Relaxed structures from a DFT study of these cases:
- H2O adsorbed on a full inhibitor layer of octylphosphonic acid (bound by OctPO3H2 + NH2* → PC8H18O3* + NH3; 4.3 per nm²) on amorphous Si3N4 with 4.3 NH2 and 4.3 NH per nm²
- the reaction C8H18O3P* + H2O → OctPO3H2 + OH* at a full inhibitor layer of octylphosphonic acid (bound by OctPO3H2 + NH2* → PC8H18O3* + NH3; 4.3 per nm²) on amorphous Si3N4 with 4.3 NH2 and 4.3 NH per nm²

They can include metastable forms and reference structures, such as a clean host or a free molecule. Learned potentials proposed many of the starting structures, and made any amorphous part.

A slab (C40H110N41O16P5Si31), relaxed in r2SCAN+rVV10 with the first 39 atoms held:
243
Lattice="10.7284 0 0 0.5929 10.8538 0 0 0 35" pbc="T T F"
H 2.188 4.547 6
H 5.754 2.33 6.18
H 10.494 4.261 6.169
H 3.997 7.335 6.398
H 6.981 8.052 6.418
H 3.483 2.948 6.589
H 6.258 10.457 6.727
H 5.228 4.859 6.786
Si 1.007 4.577 6.898
H 1.956 8.568 7.009
H 10.335 1.802 7.178
N 3.734 6.919 7.282
Si 5.192 1.868 7.478
N 3.711 2.662 7.536
N 8.811 6.255 7.483
H 2.967 10.382 7.474
N 5.474 0.144 7.553
H 8.732 0.884 7.606
H 11.187 8.916 7.608
N 0.959 6.191 7.706
Si 7.428 7.49 7.714
N 8.138 0.096 7.828
Si 4.791 5.75 7.882
Si 2.231 7.385 7.867
N 10.335 8.554 8.019
N 1.193 3.546 8.275
Si 10.277 6.88 8.401
N 3.258 10.443 8.433
Si 10.619 2.415 8.501
N 6.178 6.616 8.522
Si 6.697 0.455 8.707
N 6.376 2.136 8.839
Si 2.889 3.427 8.774
Si 9.291 9.658 8.783
Si 8.696 4.95 8.914
N 7.897 8.588 8.904
N 9.094 3.269 8.985
N 3.942 4.813 9.137
N 2.371 7.853 9.543
Si 2.264 0.795 9.622
N 0.545 1.157 9.568
Si 3.491 9.254 9.621
N 9.799 5.964 9.791
Si 7.479 3.037 9.872
N 7.282 4.751 9.907
N 3.07 2.262 10.007
N 4.99 8.656 10.019
Si 6.644 8.915 10.044
Si 6.404 6.195 10.222
N 7.106 10.529 10.331
N 9.641 10.579 10.295
Si 3.929 5.057 10.825
N 3.403 10.536 10.811
Si 10.504 0.336 10.896
Si 2.004 7.026 11.069
N 6.986 7.59 11.143
N 2.292 5.307 11.247
N 4.959 6.298 11.168
N 7.751 2.516 11.539
Si 10.049 5.771 11.458
Si 8.426 10.349 11.481
Si 3.672 2.456 11.633
N 4.683 3.765 11.578
Si 4.732 7.932 11.623
N 0.942 9.731 11.584
N 0.421 7.073 11.696
N 10.512 4.133 11.844
N 3.036 7.976 12.11
N 4.757 1.242 12.16
Si 4.393 10.704 12.25
N 10.469 1.393 12.303
Si 9.421 2.798 12.339
Si 10.63 8.576 12.283
N 8.984 8.86 12.259
H 5.201 4.102 12.401
Si 1.441 4.258 12.361
Si 6.446 1.701 12.598
N 2.206 2.716 12.585
N 8.85 6.129 12.611
Si 7.939 7.541 12.551
N 5.244 9.266 12.63
Si 2.197 9.38 12.69
N 7.405 0.342 12.876
H 8.357 5.358 13.037
Si 1.286 1.401 13.241
O 6.369 5.152 13.255
N 2.912 10.825 13.268
H 5.497 5.442 13.603
H 5.399 9.123 13.623
H 7.91 10.694 13.749
N 0.891 8.683 13.816
O 9.071 3.226 13.876
O 1.434 5.037 13.851
H 6.725 4.643 14.008
O 3.932 5.353 13.976
O 7.2 7.804 13.985
O 6.172 2.414 14.068
H 1.093 7.784 14.243
H 0.663 9.366 14.607
O 0.85 1.626 14.818
P 2.715 5.193 14.802
O 3.847 1.912 14.986
O 5.728 0.259 15.316
P 5.336 1.711 15.262
H 2.758 7.492 15.278
H 3.194 3.119 15.405
P 8.829 3.423 15.434
O 7.547 4.318 15.441
H 10.067 5.441 15.541
P 7.034 7.909 15.549
H 5.866 9.749 15.633
H 3.043 0.755 15.668
O 5.717 8.729 15.723
H 8.422 9.859 15.748
O 2.701 3.972 15.761
H 7.439 5.274 15.815
C 2.47 6.614 15.865
O 0.586 10.302 15.89
O 2.414 0.117 16.134
P 0.924 0.595 16.053
O 8.694 2.131 16.124
H 0.326 4.073 16.053
C 10.064 4.519 16.136
H 9.322 8.369 16.052
O 6.938 6.573 16.2
H 1.43 6.722 16.184
C 8.37 8.88 16.233
H 5.563 3.676 16.511
H 4.425 6.314 16.728
C 5.692 2.619 16.758
H 6.739 2.465 17.015
C 3.408 6.527 17.075
H 1.122 2.568 17.276
H 3.757 8.64 17.278
C 0.663 1.6 17.506
H 10.317 1.757 17.616
H 3.72 2.279 17.576
C 9.705 4.812 17.605
H 8.675 5.179 17.678
H 3.109 5.68 17.7
H 10.549 6.79 17.71
C 8.11 9.051 17.738
H 8.347 0.172 17.93
C 4.758 2.262 17.916
C 3.428 7.804 17.901
H 7.075 9.382 17.884
H 0.947 5.504 18.121
H 9.742 3.878 18.175
C 10.637 5.833 18.244
H 2.413 8.049 18.238
H 8.188 8.073 18.228
H 4.958 1.244 18.273
H 10.076 9.743 18.293
C 9.031 10.05 18.423
H 2.339 0.73 18.551
H 4.828 4.279 18.637
H 5.351 7.364 18.749
C 1.314 1.038 18.77
H 0.789 0.136 19.102
H 7.081 3.158 19.139
C 4.918 3.268 19.055
C 4.352 7.653 19.102
H 4.917 9.713 19.38
H 1.74 3.021 19.453
C 10.37 6.074 19.725
H 4.002 6.819 19.727
H 4.091 3.157 19.762
C 6.227 3.166 19.827
H 11.115 8.091 19.768
C 1.342 2.088 19.877
H 9.32 6.362 19.871
C 8.686 10.161 19.903
C 4.459 8.903 19.963
H 7.631 10.453 20.004
H 1.601 6.871 20.101
H 8.869 1.287 20.24
H 0.323 2.319 20.212
H 3.452 9.255 20.225
H 10.512 5.135 20.277
H 6.499 5.254 20.258
C 0.558 7.147 20.303
H 6.256 2.207 20.364
H 8.767 9.167 20.367
H 10.606 10.852 20.569
C 8.961 0.285 20.679
H 3.185 1.355 20.68
C 6.39 4.314 20.816
H 6.274 8.341 20.98
C 2.21 1.687 21.06
H 8.482 3.968 21.183
C 5.258 8.67 21.238
H 5.468 4.421 21.403
H 2.661 3.74 21.506
H 1.778 0.814 21.566
H 5.829 10.71 21.602
C 7.565 4.14 21.764
C 11.121 7.382 21.798
H 4.809 7.836 21.796
H 1.128 9.4 21.779
H 10.078 7.649 22.019
C 2.425 2.819 22.058
H 8.004 6.217 22.092
H 2.356 8.196 22.109
C 5.333 9.893 22.142
C 8.616 0.34 22.161
H 7.591 0.714 22.285
H 0.587 6.447 22.337
C 1.317 8.47 22.329
H 4.317 10.246 22.349
H 7.413 3.232 22.361
H 9.632 2.197 22.545
H 4.467 2.314 22.478
H 1.493 3.023 22.6
H 9.206 10.173 22.566
C 7.774 5.328 22.693
H 10.581 0.77 22.913
C 9.572 1.194 22.983
C 3.553 2.542 23.044
H 9.813 4.812 23.218
H 6.834 5.551 23.211
H 7.067 9.24 23.269
H 4.001 4.61 23.404
C 6.058 9.62 23.452
H 3.328 1.638 23.624
C 8.878 5.088 23.713
C 1.157 8.715 23.823
C 3.834 3.7 23.992
H 5.523 8.871 24.042
H 10.859 9.005 24.063
H 6.15 10.524 24.059
H 1.818 9.51 24.175
H 5.938 3.283 24.285
H 9.073 5.975 24.319
C 9.158 1.295 24.444
H 8.612 4.271 24.388
H 1.387 7.812 24.394
H 8.161 1.735 24.537
H 2.946 3.893 24.605
H 9.122 0.306 24.91
C 5.039 3.442 24.887
H 9.849 1.912 25.021
H 4.891 2.549 25.499
H 5.234 4.279 25.559

A slab (C40H110N41O16P5Si31), relaxed in r2SCAN+rVV10 with the first 39 atoms held:
243
Lattice="10.7284 0 0 0.5929 10.8538 0 0 0 35" pbc="T T F"
H 2.188 4.547 6
H 5.754 2.33 6.18
H 10.494 4.261 6.169
H 3.997 7.335 6.398
H 6.981 8.052 6.418
H 3.483 2.948 6.589
H 6.258 10.457 6.727
H 5.228 4.859 6.786
Si 1.007 4.577 6.898
H 1.956 8.568 7.009
H 10.335 1.802 7.178
N 3.734 6.919 7.282
Si 5.192 1.868 7.478
N 3.711 2.662 7.536
N 8.811 6.255 7.483
H 2.967 10.382 7.474
N 5.474 0.144 7.553
H 8.732 0.884 7.606
H 11.187 8.916 7.608
N 0.959 6.191 7.706
Si 7.428 7.49 7.714
N 8.138 0.096 7.828
Si 4.791 5.75 7.882
Si 2.231 7.385 7.867
N 10.335 8.554 8.019
N 1.193 3.546 8.275
Si 10.277 6.88 8.401
N 3.258 10.443 8.433
Si 10.619 2.415 8.501
N 6.178 6.616 8.522
Si 6.697 0.455 8.707
N 6.376 2.136 8.839
Si 2.889 3.427 8.774
Si 9.291 9.658 8.783
Si 8.696 4.95 8.914
N 7.897 8.588 8.904
N 9.094 3.269 8.985
N 3.942 4.813 9.137
N 2.371 7.853 9.543
Si 2.263 0.795 9.622
N 0.545 1.157 9.569
Si 3.491 9.254 9.621
N 9.8 5.963 9.791
Si 7.479 3.037 9.873
N 7.282 4.751 9.907
N 3.07 2.262 10.006
N 4.989 8.655 10.019
Si 6.644 8.914 10.043
Si 6.405 6.195 10.221
N 7.106 10.529 10.332
N 9.641 10.578 10.295
Si 3.93 5.058 10.826
N 3.403 10.536 10.811
Si 10.503 0.336 10.897
Si 2.002 7.027 11.069
N 6.989 7.589 11.141
N 2.292 5.307 11.247
N 4.961 6.297 11.171
N 7.751 2.516 11.54
Si 10.047 5.77 11.459
Si 8.426 10.349 11.481
Si 3.673 2.456 11.632
N 4.683 3.764 11.577
Si 4.728 7.931 11.623
N 0.941 9.731 11.585
N 0.42 7.073 11.698
N 10.512 4.132 11.847
N 3.033 7.977 12.11
N 4.758 1.241 12.16
N 10.469 1.394 12.304
Si 9.421 2.799 12.342
Si 10.629 8.575 12.285
N 8.984 8.86 12.262
Si 4.393 10.703 12.25
H 5.208 4.099 12.397
Si 1.442 4.258 12.362
Si 7.938 7.542 12.55
Si 6.446 1.7 12.6
N 2.207 2.716 12.584
N 8.847 6.127 12.61
N 5.243 9.263 12.63
Si 2.196 9.381 12.691
N 7.407 0.341 12.876
H 8.343 5.358 13.028
Si 1.287 1.402 13.24
O 6.371 5.13 13.264
N 2.913 10.826 13.267
H 5.502 5.432 13.61
H 5.384 9.115 13.625
H 7.912 10.691 13.748
N 0.891 8.685 13.819
O 9.065 3.229 13.878
O 1.438 5.035 13.852
H 6.719 4.618 14.018
O 3.934 5.371 13.973
O 7.194 7.796 13.983
O 6.173 2.405 14.074
H 1.095 7.786 14.248
H 0.66 9.369 14.609
O 0.852 1.629 14.817
P 2.72 5.196 14.8
O 3.848 1.906 14.99
O 5.722 0.242 15.304
P 5.336 1.696 15.264
H 2.755 7.492 15.289
H 3.204 3.116 15.401
P 8.829 3.418 15.438
O 7.537 4.298 15.462
H 10.065 5.44 15.532
P 7.023 7.897 15.546
H 5.855 9.736 15.626
H 3.037 0.743 15.667
O 5.705 8.717 15.718
H 8.428 9.839 15.747
O 2.715 3.972 15.757
H 7.43 5.26 15.819
C 2.469 6.61 15.87
O 0.572 10.311 15.89
O 2.405 0.105 16.128
P 0.919 0.598 16.051
O 8.709 2.123 16.124
H 0.324 4.077 16.054
C 10.062 4.523 16.134
H 9.306 8.341 16.071
O 6.925 6.561 16.194
H 1.429 6.713 16.188
C 8.358 8.865 16.237
H 5.551 3.64 16.556
H 4.424 6.31 16.732
C 5.697 2.579 16.774
H 6.748 2.431 17.016
C 3.406 6.517 17.08
H 1.163 2.563 17.279
H 3.744 8.631 17.301
C 0.675 1.608 17.503
H 10.333 1.793 17.606
H 3.738 2.164 17.593
C 9.703 4.826 17.601
H 8.676 5.203 17.669
H 3.109 5.665 17.698
H 10.574 6.794 17.701
C 8.083 9.048 17.738
H 8.395 0.136 17.931
C 4.779 2.173 17.929
C 3.42 7.787 17.917
H 7.058 9.415 17.867
H 0.949 5.496 18.138
H 9.729 3.894 18.175
C 10.641 5.84 18.243
H 8.12 8.069 18.231
H 5.012 1.153 18.262
H 2.404 8.022 18.257
H 10.064 9.665 18.325
C 9.03 10.015 18.432
H 2.314 0.679 18.561
H 4.727 4.168 18.707
C 1.296 1.02 18.77
H 5.348 7.358 18.758
H 0.738 0.135 19.092
C 4.907 3.156 19.091
H 7.071 3.222 19.099
C 4.346 7.63 19.115
H 4.878 9.695 19.423
H 1.803 2.975 19.486
C 10.351 6.096 19.718
H 4.005 6.782 19.726
H 4.115 2.961 19.821
C 6.245 3.129 19.815
H 9.309 6.419 19.837
H 0.462 8.077 19.764
C 1.344 2.059 19.885
C 8.663 10.155 19.905
C 4.436 8.867 19.995
H 7.621 10.494 19.983
H 8.95 1.24 20.204
H 0.328 2.337 20.191
H 1.597 6.806 20.177
H 6.374 2.154 20.306
H 6.329 5.214 20.334
H 10.445 5.154 20.275
C 0.56 7.135 20.322
H 3.425 9.197 20.268
H 8.692 9.165 20.381
H 10.598 10.755 20.619
C 8.968 0.252 20.681
H 3.124 1.235 20.747
C 6.359 4.244 20.849
H 8.481 3.999 21.006
H 6.263 8.308 20.994
C 2.146 1.594 21.091
C 5.246 8.626 21.262
H 1.659 0.724 21.55
H 5.478 4.219 21.503
H 2.744 3.583 21.647
H 5.802 10.666 21.644
C 7.63 4.148 21.683
C 11.059 7.409 21.802
H 4.804 7.784 21.813
H 1.273 9.339 21.788
H 7.991 6.253 21.931
H 10.038 7.781 21.955
C 8.581 0.388 22.147
C 2.352 2.681 22.138
H 7.572 0.816 22.222
H 2.343 8.028 22.234
C 5.316 9.839 22.178
H 7.578 3.249 22.31
H 0.398 6.469 22.364
C 1.326 8.413 22.373
H 4.298 10.181 22.396
H 9.698 2.199 22.451
H 1.386 2.967 22.571
C 7.899 5.363 22.566
H 9.107 10.243 22.598
H 4.27 1.97 22.794
H 10.536 0.746 22.956
C 9.555 1.235 22.954
H 8.871 5.239 23.056
C 3.311 2.262 23.244
H 5.864 5.842 23.166
H 7.061 9.188 23.288
C 6.051 9.56 23.481
C 6.828 5.604 23.621
H 2.927 1.361 23.741
H 3.944 4.241 23.785
C 1.09 8.723 23.845
H 10.819 9.136 24.003
H 5.528 8.8 24.067
H 6.139 10.458 24.097
H 6.69 4.718 24.247
H 1.814 9.448 24.224
C 3.561 3.344 24.285
H 7.094 6.438 24.273
C 9.094 1.466 24.386
H 8.138 1.998 24.407
H 1.173 7.819 24.454
H 2.609 3.634 24.745
H 8.951 0.518 24.91
H 5.496 2.605 24.917
H 9.815 2.057 24.954
C 4.541 2.897 25.361
H 4.156 2.031 25.905
H 4.739 3.688 26.086

A slab (C40H108N41O15P5Si31), relaxed in r2SCAN+rVV10 with the first 39 atoms held:
240
Lattice="10.7284 0 0 0.5929 10.8538 0 0 0 35" pbc="T T F"
H 2.188 4.547 6
H 5.754 2.33 6.18
H 10.494 4.261 6.169
H 3.997 7.335 6.398
H 6.981 8.052 6.418
H 3.483 2.948 6.589
H 6.258 10.457 6.727
H 5.228 4.859 6.786
Si 1.007 4.577 6.898
H 1.956 8.568 7.009
H 10.335 1.802 7.178
N 3.734 6.919 7.282
Si 5.192 1.868 7.478
N 3.711 2.662 7.536
N 8.811 6.255 7.483
H 2.967 10.382 7.474
N 5.474 0.144 7.553
H 8.732 0.884 7.606
H 11.187 8.916 7.608
N 0.959 6.191 7.706
Si 7.428 7.49 7.714
N 8.138 0.096 7.828
Si 4.791 5.75 7.882
Si 2.231 7.385 7.867
N 10.335 8.554 8.019
N 1.193 3.546 8.275
Si 10.277 6.88 8.401
N 3.258 10.443 8.433
Si 10.619 2.415 8.501
N 6.178 6.616 8.522
Si 6.697 0.455 8.707
N 6.376 2.136 8.839
Si 2.889 3.427 8.774
Si 9.291 9.658 8.783
Si 8.696 4.95 8.914
N 7.897 8.588 8.904
N 9.094 3.269 8.985
N 3.942 4.813 9.137
N 2.371 7.853 9.543
Si 2.26 0.794 9.618
N 0.539 1.146 9.56
Si 3.486 9.255 9.622
N 9.797 5.963 9.794
Si 7.482 3.039 9.865
N 7.275 4.749 9.89
N 3.078 2.26 9.998
N 4.98 8.646 10.022
Si 6.636 8.92 10.034
Si 6.418 6.204 10.216
N 7.099 10.531 10.332
N 9.633 10.55 10.306
Si 3.941 5.065 10.832
N 3.389 10.535 10.809
Si 10.499 0.316 10.892
Si 1.977 7.029 11.072
N 7.018 7.601 11.105
N 2.295 5.317 11.229
N 5 6.287 11.209
N 7.749 2.529 11.527
Si 10.017 5.756 11.466
Si 8.41 10.35 11.5
Si 3.658 2.453 11.628
Si 4.713 7.928 11.63
N 0.927 9.714 11.603
N 4.657 3.789 11.672
N 0.391 7.061 11.725
N 10.517 4.141 11.866
N 4.747 1.239 12.137
N 3.02 7.965 12.118
Si 4.384 10.701 12.244
N 10.465 1.385 12.275
Si 9.42 2.791 12.322
Si 10.613 8.569 12.321
N 8.964 8.869 12.33
Si 1.455 4.265 12.357
N 8.733 6.07 12.544
Si 7.912 7.538 12.537
Si 6.424 1.739 12.589
N 2.194 2.708 12.564
H 4.776 4.148 12.636
N 5.235 9.259 12.627
Si 2.187 9.373 12.708
N 7.376 0.367 12.872
Si 1.275 1.399 13.22
H 8.433 5.39 13.236
N 2.906 10.822 13.268
H 5.335 9.109 13.631
O 1.545 5.056 13.824
N 0.894 8.684 13.846
H 7.937 10.766 13.774
O 9.105 3.129 13.875
O 7.092 7.629 13.941
O 6.133 2.468 14.038
O 4.107 5.142 14.023
H 1.113 7.794 14.287
H 0.653 9.381 14.626
O 0.826 1.656 14.78
P 2.838 5.122 14.785
O 7.538 4.626 14.908
O 3.834 1.847 14.97
H 2.97 7.429 15.192
P 5.333 1.788 15.267
P 8.716 3.668 15.309
H 10.084 5.634 15.308
O 5.842 0.376 15.428
H 3.144 3.067 15.431
H 7.188 5.357 15.522
P 6.884 7.904 15.489
O 5.67 8.883 15.536
H 5.927 9.91 15.54
H 8.458 9.728 15.644
H 2.991 0.76 15.705
O 2.67 3.924 15.771
C 2.617 6.585 15.794
H 10.952 4.235 15.937
O 11.226 10.373 15.859
P 0.848 0.657 16.038
C 9.993 4.756 15.958
H 1.559 6.735 16.032
H 9.187 8.171 16.064
O 2.326 0.166 16.185
O 8.465 2.547 16.226
O 6.643 6.618 16.195
C 8.286 8.786 16.17
H 5.307 3.83 16.447
C 5.586 2.804 16.713
H 4.48 6.262 16.828
H 6.644 2.788 16.959
C 3.446 6.517 17.079
H 1.032 2.672 17.157
H 3.807 8.633 17.202
C 0.525 1.736 17.418
H 10.18 1.941 17.446
C 9.62 5.15 17.398
H 8.633 5.628 17.414
H 10.683 7.033 17.526
H 3.687 2.228 17.595
H 3.063 5.709 17.711
C 7.969 9.054 17.651
H 6.979 9.52 17.721
C 3.43 7.833 17.845
H 8.433 0.065 17.855
C 4.74 2.289 17.883
H 9.527 4.236 17.992
H 0.906 5.625 17.983
H 5.056 1.268 18.133
C 10.637 6.073 18.061
H 2.397 8.104 18.098
H 7.892 8.095 18.174
H 9.97 9.514 18.322
C 8.966 9.953 18.37
H 2.091 0.862 18.62
C 1.074 1.24 18.754
H 5.299 7.487 18.846
H 6.904 3.855 18.946
H 4.466 4.171 18.891
H 0.477 0.402 19.127
C 4.862 3.174 19.12
C 4.268 7.755 19.113
H 1.634 3.226 19.314
H 4.7 9.856 19.324
C 10.324 6.333 19.529
H 9.316 6.761 19.619
C 6.277 3.312 19.663
H 3.899 6.936 19.747
H 0.643 8.211 19.701
H 6.729 2.316 19.768
C 1.103 2.377 19.769
C 8.535 10.145 19.82
H 7.54 10.611 19.837
H 4.221 2.76 19.907
C 4.265 9.045 19.923
H 10.813 2.732 19.974
H 10.296 5.372 20.058
H 1.601 6.809 20.137
H 3.227 9.343 20.124
H 9.067 1.091 20.19
C 0.598 7.246 20.222
H 8.409 9.16 20.291
C 8.897 0.118 20.668
H 10.466 10.472 20.706
H 2.749 1.505 20.818
H 8.256 4.907 20.758
H 5.792 4.989 20.914
C 6.321 4.032 21.005
H 6.058 8.64 21.048
C 1.806 2.006 21.065
C 5.014 8.917 21.242
H 2.61 3.973 21.336
H 8.279 3.305 21.467
C 7.747 4.264 21.484
H 4.877 0.141 21.558
H 1.213 1.268 21.619
C 11.004 7.482 21.691
H 5.769 3.446 21.754
H 10.016 7.955 21.776
H 4.587 8.083 21.815
C 2.105 3.211 21.946
H 1.389 9.31 21.896
C 8.389 0.326 22.088
H 7.443 0.886 22.058
C 4.973 10.177 22.097
H 10.921 6.515 22.204
H 7.725 6.945 22.207
H 3.93 10.489 22.224
H 1.167 3.669 22.287
H 2.294 7.872 22.315
C 1.308 8.343 22.407
H 8.736 10.203 22.526
H 9.665 1.998 22.553
H 3.87 2.327 22.784
H 6.204 6.287 22.805
C 7.871 4.885 22.872
C 9.371 1.042 23.004
C 7.284 6.289 22.964
H 10.29 0.448 23.079
C 2.989 2.879 23.14
H 3.958 4.789 23.208
H 8.93 4.917 23.152
H 6.651 9.651 23.367
C 5.616 9.987 23.463
H 7.382 4.235 23.606
H 2.461 2.195 23.817
C 3.456 4.108 23.906
H 7.471 6.737 23.942
C 0.976 8.562 23.876
H 5.025 0.059 24.043
H 10.723 9.029 23.99
H 5.079 9.23 24.041
H 7.889 1.883 24.341
H 2.586 4.653 24.29
C 8.8 1.281 24.395
H 0.952 7.612 24.416
H 1.711 9.205 24.365
H 5.279 3.23 24.676
H 8.539 0.335 24.876
H 9.508 1.802 25.041
C 4.401 3.764 25.049
H 4.752 4.656 25.57
H 3.912 3.118 25.783

A slab (C32H91N41O13P4Si31), relaxed in r2SCAN+rVV10 with the first 39 atoms held:
212
Lattice="10.7284 0 0 0.5929 10.8538 0 0 0 35" pbc="T T F"
H 2.188 4.547 6
H 5.754 2.33 6.18
H 10.494 4.261 6.169
H 3.997 7.335 6.398
H 6.981 8.052 6.418
H 3.483 2.948 6.589
H 6.258 10.457 6.727
H 5.228 4.859 6.786
Si 1.007 4.577 6.898
H 1.956 8.568 7.009
H 10.335 1.802 7.178
N 3.734 6.919 7.282
Si 5.192 1.868 7.478
N 3.711 2.662 7.536
N 8.811 6.255 7.483
H 2.967 10.382 7.474
N 5.474 0.144 7.553
H 8.732 0.884 7.606
H 11.187 8.916 7.608
N 0.959 6.191 7.706
Si 7.428 7.49 7.714
N 8.138 0.096 7.828
Si 4.791 5.75 7.882
Si 2.231 7.385 7.867
N 10.335 8.554 8.019
N 1.193 3.546 8.275
Si 10.277 6.88 8.401
N 3.258 10.443 8.433
Si 10.619 2.415 8.501
N 6.178 6.616 8.522
Si 6.697 0.455 8.707
N 6.376 2.136 8.839
Si 2.889 3.427 8.774
Si 9.291 9.658 8.783
Si 8.696 4.95 8.914
N 7.897 8.588 8.904
N 9.094 3.269 8.985
N 3.942 4.813 9.137
N 2.371 7.853 9.543
Si 2.256 0.788 9.623
N 0.534 1.142 9.565
Si 3.487 9.255 9.627
N 9.806 5.957 9.791
Si 7.48 3.04 9.858
N 7.274 4.75 9.886
N 3.074 2.256 9.995
N 4.977 8.64 10.023
Si 6.633 8.922 10.03
Si 6.416 6.206 10.213
N 7.094 10.532 10.331
N 9.624 10.541 10.317
Si 3.939 5.071 10.827
N 3.391 10.533 10.82
Si 10.489 0.314 10.897
Si 1.979 7.042 11.077
N 7.013 7.602 11.093
N 2.295 5.328 11.226
N 5.003 6.283 11.217
N 7.751 2.532 11.519
Si 10.03 5.763 11.46
Si 8.396 10.346 11.514
Si 3.654 2.449 11.621
Si 4.734 7.929 11.641
N 0.913 9.716 11.621
N 4.647 3.788 11.66
N 0.392 7.07 11.734
N 10.531 4.153 11.89
N 3.029 7.975 12.123
N 4.742 1.246 12.15
N 10.459 1.394 12.276
Si 9.42 2.796 12.301
Si 10.59 8.572 12.34
N 8.932 8.855 12.35
Si 4.385 10.704 12.27
Si 1.475 4.274 12.361
N 8.728 6.056 12.516
Si 6.421 1.745 12.59
N 2.191 2.709 12.558
H 4.753 4.139 12.628
Si 7.875 7.512 12.55
N 5.25 9.269 12.632
Si 2.178 9.374 12.719
N 7.377 0.38 12.886
Si 1.271 1.405 13.224
H 8.471 5.347 13.187
N 2.896 10.826 13.28
H 5.605 9.174 13.579
O 9.04 3.164 13.843
O 1.644 5.077 13.82
H 7.861 10.754 13.776
O 6.986 7.544 13.917
N 0.885 8.684 13.86
O 6.108 2.543 14.02
O 4.223 5.047 14.058
H 1.099 7.792 14.298
H 6.957 6.727 14.432
H 6.684 4.167 14.643
H 0.645 9.381 14.64
O 0.803 1.675 14.777
P 2.93 5.119 14.788
O 3.77 1.942 14.959
O 7.445 4.683 14.989
H 3.13 7.442 14.997
O 5.696 0.317 15.215
P 5.269 1.736 15.224
H 9.968 5.725 15.161
P 8.69 3.702 15.278
H 3.162 3.083 15.475
H 2.961 0.807 15.719
C 2.822 6.656 15.695
O 2.7 3.984 15.821
H 10.89 4.353 15.772
C 9.926 4.864 15.836
O 11.228 10.381 15.867
P 0.821 0.685 16.048
H 1.8 6.857 16.025
O 2.307 0.228 16.224
O 8.473 2.6 16.218
H 5.358 3.749 16.455
H 4.759 6.301 16.586
C 5.593 2.705 16.698
H 4.296 8.735 16.821
H 6.651 2.638 16.929
C 3.767 6.648 16.901
H 0.965 2.715 17.124
C 9.641 5.286 17.286
H 8.676 5.804 17.342
H 10.788 7.113 17.283
C 0.455 1.785 17.401
H 10.111 1.985 17.39
C 3.883 8.022 17.543
H 3.687 2.218 17.625
H 3.403 5.919 17.632
H 0.977 5.67 17.719
H 2.881 8.396 17.787
C 4.748 2.252 17.889
H 9.547 4.385 17.9
C 10.74 6.175 17.853
H 5.037 1.232 18.161
H 5.762 7.695 18.544
H 1.948 0.897 18.699
H 5.104 10.125 18.732
C 0.955 1.352 18.781
H 6.981 3.782 18.789
H 4.549 4.172 18.848
C 4.742 8.015 18.799
C 4.934 3.174 19.094
H 1.626 3.342 19.148
H 0.292 0.595 19.211
C 10.563 6.504 19.33
H 0.941 8.349 19.295
H 9.586 6.979 19.488
H 4.356 7.271 19.51
C 4.789 9.38 19.471
C 6.378 3.295 19.564
H 6.808 2.292 19.691
C 1.045 2.579 19.684
H 1.909 6.938 19.681
H 10.774 3.009 19.83
H 3.774 9.664 19.773
H 4.317 2.804 19.92
H 10.552 5.572 19.908
C 0.935 7.411 19.864
H 8.474 4.829 20.411
H 6.745 9.247 20.354
H 5.215 0.734 20.676
C 5.715 9.442 20.678
H 6.019 5.047 20.75
H 2.635 1.762 20.865
C 6.524 4.08 20.862
C 1.716 2.338 21.028
H 2.55 4.311 20.99
C 7.985 4.295 21.235
H 8.48 3.319 21.302
C 0.806 7.723 21.349
H 1.876 9.585 21.289
H 5.462 8.638 21.382
C 5.658 10.782 21.403
H 10.555 8.18 21.544
H 7.956 7.023 21.623
H 2.881 8.194 21.642
H 1.081 1.721 21.675
C 2.068 3.649 21.723
H 6.005 3.553 21.674
H 4.057 0.07 21.81
H 0.824 6.787 21.921
C 1.906 8.647 21.857
H 1.149 4.164 22.032
H 7.702 10.816 22.121
C 6.094 0.051 22.518
C 8.218 5.068 22.531
H 6.545 6.465 22.519
C 7.637 6.478 22.516
H 3.887 2.926 22.6
H 9.296 5.125 22.713
H 3.879 5.438 22.671
C 3.002 3.496 22.914
H 6.02 1.011 23.033
C 1.798 8.947 23.345
H 6.555 10.115 23.263
H 7.797 4.506 23.372
H 7.963 7.05 23.387
C 3.451 4.837 23.483
H 0.834 9.404 23.585
H 2.521 2.901 23.7
H 2.583 9.63 23.674
H 2.575 5.39 23.84
H 1.884 8.032 23.936
H 5.365 4.179 24.25
C 4.471 4.697 24.604
H 4.781 5.67 24.991
H 4.063 4.119 25.437
